First-principles data

When Cl-segregated Mo(110)/Ti(0001) coincidence interface (1 solute per 1.05 nm², 15:14 surface unit cell match, twist angle 0.4°, Ti strain 1.4% and -0.6%) is calculated with RPBE (remark: the same calculation in r2SCAN missed its lab check; an idealized interface, with no sites tried inside the Ti; the partner has distorted; a lower, rearranged form isn't counted; the host has moments that may be an artifact), the Δ(2γ_int) per solute atom in the Rice-Wang model, solute on the Mo fracture surface (negative = embrittling) is -4.29 eV.
We ran r2SCAN+rVV10 on the In2S3 analogue of monolayer α-In2Se3 (at +4% biaxial strain, uniform polarization reversal at fixed lattice, at the transition state) (remark: not checked against measurements) and found that its min. In-S bond length (In CN 6) is 2.54 angstrom and its longest In–S bond length (6-fold coordinated In) is 3.34 angstrom.